First-principles data

With LDA, we obtain for the Sr-Mg-Hf compound SrMg4Hf in P-6m2 (remark: doubtful) a density of states within about 0.4 eV of the Fermi level of 0.994 states/eV per atom.